{"compound": "In3AlSb2Bi2", "space_group": "Cm", "method": "PBEsol", "a-axis length [Å]": 15.29, "lattice constant b [Å]": 4.607, "c-axis length [Å]": 8.008, "mass density [g cm⁻³]": 6.174, "mean nearest-neighbour (NN) spacing [Å]": 2.776, "β (conventional cell) [°]": 99.93}